Computed values

Ba2TiPbO6 in Fm-3m, -3.6% biaxial strain in the (001) plane, other dimensions held by PET-OMat-S (machine-learned potential) => energy relative to the unstrained cell 41.12 meV/atom, mean in-plane stress, positive in tension -13.86 GPa